DFT results

[r2SCAN+D3(BJ)] trigonal Mo4S3Se5 (P3m1), vanadium atom occupying a Mo lattice site (site 2 of 4), 1 of 12 replaced: lattice constant a = 3.254 Å, lattice constant c = 25.32 Å, mean distance from the doped site to its 6 nearest neighbours = 2.416 Å, change in volume per atom = -0.635 %
[r²SCAN] monoclinic HfZr2TiN4 (P2/m), S atom occupying a N lattice site (next to 2 Hf, 1 Ti and 3 Zr), S doping level: 12.5%: lattice constant a = 5.591 Å, lattice constant b = 3.261 Å, lattice constant c = 5.621 Å, mean distance from the doped site to its 6 nearest neighbours = 2.468 Å, change in volume per atom = 6.835 %
[r²SCAN] orthorhombic FeCo2O4 (Imma), Mn atom occupying a Co lattice site (4-fold site), Mn doping level: 12.5%: lattice constant a = 5.807 Å, lattice constant b = 5.884 Å, lattice constant c = 8.284 Å, mean distance from the doped site to its 4 nearest neighbours = 2.000 Å, change in volume per atom = 1.115 %
[GGA-PBEsol] orthorhombic BST50 (BaSrTi2O6) (Pmm2): lattice constant a = 3.922 Å, lattice constant b = 5.583 Å, lattice constant c = 5.594 Å, density = 5.648 g/cm³, mean distance to the nearest neighbour = 2.068 Å, mean distance from Ti to its 6 nearest neighbours = 1.973 Å